DFT results

LAK predicts that Pb2C (I-4m2) (remark: doubtful: it includes the strain energy of another functional's geometry) has a formation energy of 1.07 eV/atom.
SOGGA11 gives Ge2V (I4/mmm, tetragonal) a lowest optical phonon at the zone centre (negative if imaginary) of 169.9 cm⁻¹.